Relaxed structures from a DFT study of Cd on In's site at the P core of the 30° Shockley partial in InP (F-43m)

They can include metastable forms and reference structures, such as a clean host or a free molecule. Learned potentials proposed many of the starting structures, and made any amorphous part.

The defect in the dipole's cell (CdIn287P288, charge -1), relaxed in r2SCAN:
576
Lattice="22.3452 -20.4671 0.9988 21.172 20.4671 -0.9253 0 0 16.707" pbc="T T T"
P 13.006 9.791 -0.406
In 27.547 7.217 -0.255
P 27.506 9.765 -0.254
In 15.435 10.631 -0.274
In 29.894 10.672 -0.337
P 17.895 6.389 -0.228
P 25.14 6.369 -0.195
In 20.315 7.227 -0.192
P 20.284 9.782 -0.206
In 22.699 10.628 -0.201
P 15.466 13.193 -0.248
P 22.696 13.185 -0.161
In 17.891 14.042 -0.17
In 25.107 14.031 -0.196
In 25.217 3.816 -0.135
P 17.967 16.6 -0.076
P 25.136 16.589 -0.112
In 20.392 17.468 -0.054
In 15.857 0.443 0.033
In 22.937 0.412 0.023
P 13.525 -0.475 0.138
In 27.997 -2.978 0.235
In 13.512 -3.039 0.296
P 30.53 -7.227 0.392
P 32.976 -3.74 0.369
Cd 11.174 -6.62 0.474
In 32.949 -6.319 0.484
P 11.236 -4.087 0.495
P 8.726 -7.282 0.63
In 6.361 -3.014 0.74
In 35.418 -2.926 0.85
P 6.395 -0.445 0.873
In 4.065 0.466 0.995
P 42.965 -0.44 1.101
In 40.571 0.425 1.168
P 4.408 3.004 1.248
P 35.621 -0.395 1.28
In 6.859 3.835 1.308
P 6.921 6.393 1.422
In 35.926 3.889 1.518
P 9.972 -0.628 1.631
P 35.967 6.437 1.557
In 9.36 7.207 1.617
P 11.892 2.925 1.718
P 33.521 3.127 1.689
In 31.148 7.302 1.703
P 31.133 9.84 1.726
In 11.795 10.675 1.664
In 14.302 3.826 1.843
P 14.244 6.385 1.763
P 28.765 6.387 1.828
P 16.654 9.787 1.825
In 26.311 10.628 1.838
In 28.828 3.83 1.889
P 21.524 6.375 1.904
In 16.669 7.228 1.851
In 23.936 7.223 1.894
P 23.901 9.778 1.885
In 19.075 10.632 1.882
P 19.091 13.191 1.921
P 26.292 13.183 1.886
In 21.507 14.044 1.938
P 31.264 -0.452 1.978
P 19.183 2.974 1.953
P 26.428 2.97 1.957
In 21.596 3.821 1.968
P 21.569 16.602 2.031
In 23.984 17.465 2.001
P 24.175 -0.442 2.109
In 12.242 0.409 2.139
In 19.343 0.423 2.133
In 26.575 0.416 2.071
P 16.945 -0.43 2.183
P 19.53 -17.483 2.299
In 21.936 -16.618 2.251
P 22.006 -14.06 2.336
In 24.421 -13.21 2.342
In 21.992 -6.393 2.339
P 21.928 -3.837 2.263
In 17.09 -2.988 2.298
In 24.34 -2.993 2.27
In 33.509 0.662 2.332
In 17.196 -13.188 2.398
P 24.445 -10.651 2.372
P 17.198 -10.636 2.425
In 19.603 -9.792 2.376
In 26.865 -9.806 2.417
P 19.584 -7.237 2.357
P 26.857 -7.247 2.385
P 14.705 -3.852 2.403
P 29.233 -3.837 2.356
In 9.986 -3.116 2.447
In 31.653 -2.949 2.394
In 14.723 -6.417 2.456
In 29.278 -6.394 2.46
P 31.727 -10.683 2.562
In 12.378 -9.785 2.578
P 12.353 -7.264 2.614
P 34.163 -7.217 2.6
In 7.53 -6.451 2.696
In 36.599 -6.398 2.828
P 7.572 -3.89 2.776
In 7.832 0.429 2.799
P 36.66 -3.839 2.92
In 39.108 -3.008 3.018
P 2.977 -0.44 3.103
P 39.372 -0.46 3.238
In 0.59 0.434 3.163
In 36.981 0.374 3.35
P 8.134 2.933 3.38
P 37.099 2.957 3.57
In 10.592 3.726 3.745
P 10.584 6.312 3.728
In 34.776 7.267 3.667
In 32.381 3.989 3.806
P 32.345 6.515 3.795
In 13.001 7.214 3.834
P 13.005 9.788 3.773
In 29.933 10.668 3.824
In 27.56 7.242 3.916
P 27.527 9.796 3.918
In 15.431 10.637 3.903
P 15.455 13.2 3.93
P 15.525 2.968 3.968
P 30.036 2.968 3.964
In 17.951 3.815 4.026
In 25.219 3.825 4.037
P 17.887 6.373 3.951
P 25.153 6.381 3.979
In 20.307 7.221 3.987
P 20.285 9.779 3.971
In 22.701 10.633 3.976
P 22.709 13.193 4.018
In 17.881 14.041 4.012
In 25.121 14.05 3.983
In 30.123 0.39 4.106
P 22.816 2.971 4.063
P 17.945 16.599 4.114
P 25.195 16.614 4.063
In 20.368 17.463 4.127
P 27.732 -0.451 4.197
P 20.582 -0.438 4.207
In 15.655 0.419 4.233
In 22.974 0.419 4.188
P 23.131 -17.474 4.338
In 25.552 -16.612 4.343
In 20.717 -2.991 4.346
In 18.317 -16.627 4.396
P 25.629 -14.054 4.435
In 20.794 -13.208 4.43
P 23.209 -7.243 4.435
P 18.319 -3.842 4.379
P 25.564 -3.846 4.378
In 27.983 -2.992 4.419
P 13.219 -0.441 4.366
P 18.388 -14.065 4.472
In 28.053 -13.207 4.502
P 20.812 -10.648 4.462
P 28.091 -10.645 4.517
In 15.997 -9.796 4.528
In 23.225 -9.8 4.457
P 15.984 -7.247 4.519
In 18.378 -6.397 4.452
In 25.627 -6.401 4.462
P 32.991 -3.728 4.543
In 13.469 -2.999 4.468
P 13.604 -10.665 4.625
In 30.519 -9.794 4.63
P 30.534 -7.221 4.568
In 11.132 -6.375 4.655
In 32.953 -6.311 4.659
P 11.053 -3.774 4.683
P 8.733 -7.249 4.791
In 6.446 -3.005 4.897
In 35.458 -2.969 5.021
P 6.742 -0.439 4.994
In 4.3 0.425 5.136
In 33.595 0.654 5.132
P 42.884 -0.444 5.292
In 40.495 0.428 5.372
P 4.446 2.983 5.414
P 35.842 -0.472 5.483
In 6.884 3.817 5.465
P 6.933 6.381 5.586
In 35.954 3.891 5.679
P 35.98 6.437 5.742
In 9.364 7.207 5.786
In 11.794 10.676 5.84
P 11.839 2.884 5.924
P 33.565 3.103 5.863
P 14.229 6.359 5.945
In 31.142 7.304 5.901
P 31.129 9.845 5.911
In 14.271 3.792 6.031
In 28.816 3.836 6.03
P 28.758 6.394 6
In 16.657 7.215 6.026
P 16.648 9.777 5.998
In 26.315 10.623 6.015
P 19.19 2.974 6.126
P 26.419 2.972 6.131
In 21.602 3.821 6.144
P 21.528 6.376 6.079
In 23.941 7.222 6.067
P 23.904 9.778 6.06
In 19.071 10.626 6.057
P 19.092 13.185 6.094
P 26.3 13.177 6.061
In 21.507 14.044 6.11
P 31.47 -0.381 6.181
P 21.576 16.603 6.195
In 23.989 17.476 6.158
P 16.966 -0.44 6.28
P 24.149 -0.445 6.302
In 19.359 0.422 6.267
In 26.539 0.418 6.272
In 21.922 -16.616 6.43
P 21.926 -3.839 6.449
P 19.513 -17.481 6.475
P 22.001 -14.058 6.513
In 24.414 -13.199 6.52
P 24.447 -10.641 6.548
P 19.588 -7.237 6.544
In 21.996 -6.394 6.522
P 14.707 -3.862 6.533
P 29.26 -3.814 6.53
In 17.096 -2.995 6.453
In 24.337 -2.994 6.452
In 17.207 -13.189 6.575
P 17.206 -10.637 6.611
In 19.611 -9.793 6.558
In 26.868 -9.796 6.597
P 26.868 -7.235 6.561
In 14.756 -6.42 6.601
In 29.291 -6.376 6.636
In 31.682 -2.905 6.569
In 12.102 0.395 6.561
P 31.728 -10.684 6.736
In 12.38 -9.824 6.701
P 12.358 -7.278 6.704
P 34.16 -7.217 6.777
In 7.534 -6.454 6.9
In 9.933 -3.11 6.909
In 36.595 -6.402 7.018
P 7.529 -3.904 6.997
P 36.647 -3.845 7.128
In 39.087 -2.995 7.208
P 3.008 -0.427 7.19
In 7.685 0.442 7.229
In 0.613 0.435 7.279
P 39.314 -0.443 7.462
In 36.922 0.45 7.606
P 8.091 2.965 7.581
P 9.933 -0.634 7.742
P 37.102 3.003 7.762
In 34.764 7.28 7.841
In 10.561 3.742 7.942
P 10.574 6.323 7.907
P 13.005 9.79 7.948
In 32.366 3.907 7.954
P 32.353 6.459 7.962
In 12.996 7.216 8.01
In 29.914 10.646 8.015
P 15.554 2.973 8.141
P 30 3.003 8.129
P 17.895 6.387 8.126
In 27.553 7.222 8.099
P 20.285 9.782 8.148
P 27.516 9.778 8.099
In 15.434 10.63 8.079
P 15.465 13.192 8.106
In 30.179 0.456 8.211
P 22.812 2.967 8.244
In 17.967 3.834 8.197
In 25.219 3.82 8.218
P 25.144 6.375 8.159
In 20.315 7.227 8.162
In 22.701 10.629 8.152
P 22.699 13.186 8.193
In 17.889 14.042 8.184
In 25.109 14.035 8.158
P 25.132 16.591 8.241
P 27.785 -0.433 8.343
P 17.966 16.599 8.278
In 20.39 17.469 8.299
P 20.534 -0.433 8.393
In 15.856 0.436 8.387
In 22.938 0.414 8.376
P 23.139 -17.475 8.503
In 25.561 -16.615 8.501
In 20.699 -2.987 8.524
P 13.52 -0.485 8.493
In 18.33 -16.62 8.583
P 25.632 -14.057 8.601
In 20.8 -13.205 8.611
P 20.822 -10.648 8.64
In 23.232 -9.797 8.636
P 23.221 -7.24 8.612
In 18.363 -6.393 8.628
In 25.637 -6.393 8.638
P 18.294 -3.834 8.559
P 25.579 -3.837 8.553
In 13.547 -3.044 8.648
In 27.998 -2.977 8.588
P 18.395 -14.061 8.653
In 28.06 -13.221 8.669
P 28.092 -10.655 8.692
In 15.986 -9.796 8.704
P 15.958 -7.24 8.698
P 30.53 -7.227 8.745
P 32.976 -3.74 8.722
P 13.577 -10.633 8.799
In 30.517 -9.8 8.805
In 11.18 -6.574 8.838
In 32.949 -6.319 8.837
P 11.224 -4.055 8.848
P 8.736 -7.28 8.976
In 6.353 -3.01 9.093
In 35.417 -2.927 9.204
P 6.397 -0.444 9.226
In 4.065 0.467 9.349
P 42.965 -0.439 9.455
In 40.57 0.424 9.522
P 35.621 -0.396 9.635
P 4.408 3.004 9.601
In 6.861 3.832 9.661
P 6.922 6.39 9.775
In 35.928 3.883 9.872
P 35.972 6.43 9.91
P 9.976 -0.643 9.986
P 33.521 3.126 10.044
In 9.36 7.207 9.97
In 11.795 10.674 10.018
P 11.891 2.918 10.072
P 14.243 6.382 10.116
In 31.15 7.293 10.059
P 31.132 9.837 10.089
In 14.301 3.823 10.197
In 28.828 3.83 10.243
P 28.764 6.389 10.182
In 16.669 7.227 10.205
In 23.939 7.225 10.248
P 16.653 9.785 10.178
P 23.905 9.781 10.238
In 19.074 10.632 10.235
In 26.317 10.628 10.197
P 26.306 13.184 10.231
P 31.264 -0.453 10.332
P 19.183 2.974 10.306
P 26.429 2.971 10.311
In 21.596 3.821 10.322
P 21.526 6.377 10.257
P 19.09 13.19 10.274
In 21.505 14.044 10.289
In 26.576 0.418 10.425
P 21.568 16.603 10.384
In 23.982 17.467 10.357
P 16.944 -0.43 10.539
P 24.176 -0.441 10.462
In 12.244 0.403 10.499
In 19.343 0.424 10.487
In 21.936 -16.619 10.605
P 21.93 -3.837 10.616
In 24.341 -2.992 10.623
P 19.53 -17.483 10.653
P 22.006 -14.061 10.691
In 24.421 -13.21 10.696
P 24.446 -10.651 10.727
In 19.61 -9.794 10.729
P 19.591 -7.238 10.709
P 26.858 -7.246 10.739
In 21.998 -6.392 10.692
P 29.233 -3.837 10.71
In 17.097 -2.986 10.654
In 31.653 -2.949 10.747
In 33.509 0.661 10.687
In 17.2 -13.193 10.751
P 17.205 -10.641 10.779
In 26.865 -9.805 10.771
In 14.752 -6.412 10.801
In 29.279 -6.394 10.814
P 14.706 -3.851 10.765
In 9.97 -3.111 10.839
P 31.727 -10.684 10.915
In 12.381 -9.819 10.922
P 12.357 -7.271 10.956
P 34.163 -7.218 10.954
In 7.541 -6.439 11.081
P 7.561 -3.885 11.132
In 36.598 -6.398 11.182
In 7.829 0.425 11.158
P 36.659 -3.839 11.274
In 39.107 -3.008 11.372
P 2.977 -0.438 11.456
In 0.589 0.435 11.517
P 39.372 -0.46 11.592
In 36.981 0.375 11.705
P 8.136 2.929 11.733
P 37.099 2.957 11.927
In 34.777 7.266 12.015
In 10.594 3.725 12.1
P 10.584 6.311 12.081
P 13.005 9.788 12.126
In 32.381 3.99 12.161
P 32.345 6.516 12.151
In 13.001 7.213 12.187
In 29.934 10.668 12.197
P 15.525 2.968 12.322
P 30.036 2.968 12.318
P 17.887 6.373 12.305
P 25.154 6.381 12.333
In 20.308 7.222 12.34
In 27.56 7.243 12.274
P 20.285 9.78 12.323
P 27.528 9.797 12.276
In 15.431 10.637 12.256
In 22.701 10.633 12.329
P 15.455 13.2 12.283
In 25.122 14.05 12.332
P 22.816 2.971 12.417
In 17.952 3.815 12.38
In 25.219 3.825 12.391
P 22.71 13.193 12.365
In 17.881 14.042 12.365
P 25.194 16.614 12.415
In 22.975 0.419 12.542
In 30.123 0.39 12.46
P 17.945 16.599 12.467
In 20.367 17.463 12.481
P 27.732 -0.451 12.551
P 20.582 -0.437 12.56
In 15.655 0.42 12.591
P 23.132 -17.474 12.692
In 25.552 -16.612 12.696
P 18.318 -3.841 12.735
P 25.564 -3.845 12.732
In 20.717 -2.99 12.7
P 13.218 -0.44 12.725
In 18.316 -16.627 12.751
P 18.388 -14.065 12.829
P 25.629 -14.054 12.789
In 20.794 -13.208 12.784
P 20.812 -10.648 12.818
In 23.225 -9.8 12.811
P 23.209 -7.242 12.79
In 18.381 -6.396 12.799
In 25.627 -6.401 12.816
In 13.471 -2.998 12.84
In 27.983 -2.992 12.773
In 28.053 -13.208 12.855
P 28.091 -10.645 12.871
In 15.999 -9.798 12.877
P 15.988 -7.247 12.866
P 30.534 -7.221 12.922
P 32.991 -3.728 12.896
P 13.607 -10.666 12.971
In 30.519 -9.794 12.983
In 11.134 -6.376 13.04
In 32.953 -6.311 13.013
P 11.055 -3.775 13.048
P 8.734 -7.249 13.161
In 6.445 -3.004 13.269
In 35.458 -2.969 13.375
P 6.74 -0.439 13.352
In 4.298 0.426 13.491
In 33.595 0.655 13.485
P 42.884 -0.443 13.646
In 40.495 0.429 13.726
P 35.841 -0.472 13.838
P 4.446 2.983 13.767
In 6.885 3.818 13.818
P 6.933 6.382 13.938
In 35.952 3.898 14.033
P 35.976 6.444 14.097
In 9.365 7.207 14.139
P 33.565 3.104 14.218
In 11.795 10.676 14.193
P 11.841 2.889 14.278
P 14.23 6.361 14.298
In 31.142 7.314 14.257
P 31.132 9.85 14.276
In 14.272 3.795 14.385
In 28.816 3.836 14.384
P 21.527 6.375 14.432
P 28.76 6.393 14.355
In 16.657 7.217 14.379
In 23.939 7.221 14.421
P 16.649 9.778 14.351
P 23.9 9.776 14.413
In 19.072 10.626 14.409
In 26.311 10.623 14.374
P 19.093 13.185 14.446
P 26.288 13.176 14.408
P 31.471 -0.381 14.535
P 19.19 2.974 14.48
P 26.419 2.971 14.484
In 21.602 3.82 14.497
In 21.51 14.043 14.461
P 21.577 16.602 14.548
In 23.991 17.474 14.514
P 16.968 -0.438 14.635
In 19.36 0.423 14.621
In 26.538 0.417 14.625
P 24.148 -0.445 14.655
P 19.513 -17.48 14.83
In 21.922 -16.615 14.784
P 21.925 -3.839 14.803
In 17.09 -2.995 14.81
In 24.336 -2.995 14.806
P 22 -14.057 14.867
In 17.203 -13.184 14.929
In 24.413 -13.199 14.874
P 24.446 -10.641 14.903
In 19.605 -9.79 14.911
P 19.581 -7.235 14.898
P 26.867 -7.235 14.916
In 14.739 -6.425 14.945
In 21.99 -6.395 14.876
P 14.707 -3.86 14.897
P 29.26 -3.814 14.883
In 31.682 -2.904 14.923
In 12.098 0.401 14.922
P 17.199 -10.632 14.967
In 12.381 -9.793 15.044
In 26.868 -9.796 14.951
P 12.37 -7.273 15.043
In 29.291 -6.376 14.99
P 31.729 -10.684 15.089
P 34.161 -7.217 15.13
In 7.529 -6.465 15.289
In 9.951 -3.115 15.302
In 36.595 -6.401 15.372
P 7.538 -3.908 15.353
P 36.648 -3.844 15.482
P 3.007 -0.428 15.544
In 39.088 -2.993 15.562
In 0.613 0.435 15.632
In 7.684 0.448 15.586
P 39.313 -0.442 15.816
P 8.089 2.971 15.935
In 36.921 0.454 15.959
P 9.93 -0.619 16.097
P 37.1 3.007 16.116
In 34.759 7.298 16.196
In 10.561 3.744 16.296
In 32.366 3.911 16.308
P 10.575 6.325 16.26
P 32.353 6.461 16.316
In 12.996 7.218 16.364
P 15.557 2.979 16.495
P 30 3.003 16.483
In 30.178 0.457 16.564
P 22.81 2.965 16.598
In 17.969 3.837 16.55
P 20.534 -0.434 16.746
P 27.785 -0.433 16.697
P 23.139 -17.475 16.856
In 18.329 -16.616 16.937
In 25.561 -16.615 16.854
P 18.293 -3.834 16.913
P 25.577 -3.837 16.906
In 20.696 -2.988 16.877
P 18.391 -14.057 17.007
P 25.632 -14.057 16.954
In 20.797 -13.203 16.964
In 28.06 -13.221 17.022
P 28.092 -10.655 17.045
P 20.817 -10.645 16.994
In 23.229 -9.797 16.99
P 23.217 -7.24 16.966
In 18.349 -6.393 16.983
In 25.633 -6.394 16.991
In 15.971 -9.784 17.059
P 15.946 -7.231 17.054
P 13.564 -10.619 17.154
In 30.517 -9.8 17.158
